{"formula": "bixbyite In2O3", "sg": "Ia-3", "case": "vanadium (V, which isn't a vacancy) on In's site, charge 0, spin 1, on the In site with 6 O at a mean 2.19 Å, about C2 symmetry, nucleus: In with 6 O at 2.13 to 2.24 Å, 3.82 Å from the atom with the most spin, mean of 2 alike", "xc": "PBEsol on HSE06 geometries", "quadrupolar coupling constant C_Q of ¹¹⁵In [MHz]": 146, "net unpaired spin inside the atomic Voronoi polyhedron [electrons]": 0.003}